{"formula": "Fe(110) on Al-ended LiAlO2(101) (γ-LiAlO2 structure)", "xc": "r2SCAN+rVV10 with HSE06 band edges", "electron barrier [eV]": 2.93}
{"formula": "tetragonal ZnSiAs2 (110) on a monoclinic LaTaO4 (100) substrate", "xc": "r2SCAN+rVV10 with HSE06 band edges", "valence offset (film less substrate) [eV]": 3.74, "conduction offset (film less substrate) [eV]": 0.43}
{"formula": "Cmcm ScGe(010) on Cmcm SrSn(010)", "xc": "r2SCAN+rVV10", "work of separation [J/m²]": 0.82, "shortest distance across [Å]": 3.04, "contact potential [eV]": 0.74}
{"formula": "Rh (111) on a SrO (001) (rock salt type) substrate", "xc": "r2SCAN+rVV10 with HSE06 band edges", "electron barrier [eV]": 2.46}
{"formula": "hexagonal TiB2 (0001)/orthorhombic SrCO3 (001)", "xc": "r2SCAN+rVV10", "shortest distance across [Å]": 2.09, "interface dipole [eV]": 4.43}
{"formula": "cubic PdCu3 (100)/tetragonal Ba3SiO5 (001)", "xc": "r2SCAN+rVV10", "remark": "this method failed a lab check: work of separation", "work of separation [J/m²]": 1.08}
{"formula": "interface of AlSb with In0.25Ga0.75Sb, strained to AlSb (001)", "xc": "HSE06 + spin-orbit coupling", "electron barrier from the first layer into the second [eV]": -0.669, "hole barrier from the first layer into the second [eV]": -0.528, "theoretical first layer's gap [eV]": 1.543, "theoretical second layer's gap [eV]": 0.346}
{"formula": "Cu(111) on SrO(110) (rock salt structure)", "xc": "r2SCAN+rVV10", "remark": "this method failed a lab check: a work of adhesion's change between two substrates", "work of separation [J/m²]": 1.21, "work of adhesion (at most twice the metal's surface energy) [J/m²]": 1.21, "contact angle [degrees]": 110}
{"formula": "Sb2Te2Se on PtSe2", "xc": "r2SCAN+rVV10", "binding energy [meV/Å²]": 15.46, "spacing [Å]": 3.457, "interface dipole [eV]": -0.124}
{"formula": "interface of Zn0.4375Mg0.5625Se with CdS, strained to InP (001)", "xc": "HSE06 + spin-orbit coupling", "electron barrier from the first layer into the second [eV]": -0.920, "hole barrier from the first layer into the second [eV]": 0.169, "theoretical first layer's gap [eV]": 2.843, "theoretical second layer's gap [eV]": 2.092}
{"formula": "NiSi on top of Si (001), with interfacial Li", "xc": "r2SCAN with HSE06 band edges", "remark": "this method failed its lab check", "electron barrier [eV]": 0.46, "hole barrier [eV]": 0.66}
{"formula": "Os (0001) on a Sr-ended SrMoO3 (001) (cubic perovskite type) substrate", "xc": "r2SCAN+rVV10", "work of separation [J/m²]": 1.59, "work of adhesion (at most twice the metal's surface energy) [J/m²]": 1.59, "contact angle [degrees]": 124}
{"formula": "1L-CdI2/1L-PbI2", "xc": "r2SCAN+rVV10", "binding energy [meV/Å²]": 8.55, "spacing [Å]": 3.824, "interface dipole [eV]": -0.009}
{"formula": "amorphous B0.6Al0.4O1.5 on monolayer WSe2", "xc": "dielectric-dependent PBE0", "remark": "a learned potential made the glass; this method failed its lab check", "theoretical insulator gap [eV]": 8.820}
{"formula": "B2 TiRe (100)/tetragonal MnGa (001)", "xc": "r2SCAN+rVV10", "work of separation [J/m²]": 4.50, "shortest distance across [Å]": 2.38}
{"formula": "interface of Al0.9375Ga0.0625As0.0625P0.9375 with Al0.75Ga0.25As0.125P0.875, strained to AlAs0.0625P0.9375 (001)", "xc": "HSE06 + spin-orbit coupling", "electron barrier from the first layer into the second [eV]": 0.126, "hole barrier from the first layer into the second [eV]": -0.170, "theoretical first layer's gap [eV]": 2.206, "theoretical second layer's gap [eV]": 2.162}